The reaction O-H* + ZnEt2 → O-ZnEt* + C2H6 (first ligand exchange) on hydroxylated ZrO₂(1̄11) of the monoclinic phase, with 4.5 bridging OH groups per nm² (periodic cell with a 1.33 nm² cross section) was studied in r2SCAN+rVV10, where its length of the newly formed Zn–O bond in the product equals 1.80 angstrom. The reaction O-ZnMe* + H2O → O-Zn(OH)* + CH4 (co-reactant's ligand exchange; following O-H* + ZnMe2 → O-ZnMe* + CH4; the grafted Zn is bonded to one O and one OH of the surface) on hydroxylated wurtzite ZnO(0001), with 5.6 bridging OH per nm² (1.08 nm² cell) was studied in r2SCAN+rVV10 (remark: the polar slab has an unscreened field), where its Zn-O bond length of the newly formed bond in the product equals 1.94 angstrom and its H-O bond length of the newly formed bond in the product equals 0.97 angstrom. The reaction Sn-O-H* + ZnEt2 → Sn-O-ZnEt* + C2H6 (next cycle's ligand exchange; following O-H* + SnCl4 → O-SnCl3* + HCl and then O-SnCl3* + H2O → O-SnCl2(OH)* + HCl and then O-SnCl2(OH)* + H2O → O-SnCl(OH)2* + HCl and then O-SnCl(OH)2* + H2O → O-Sn(OH)3* + HCl; the grafted Sn is bonded to one O and one OH of the surface) on α-cristobalite SiO₂(101) surface with 4.9 single silanol groups/nm² (periodic cell with a 1.63 nm² cross section) was studied in r2SCAN+rVV10 (remark: the starting surface has a lower form), where its length of the newly formed Zn–O bond in the product equals 1.87 angstrom.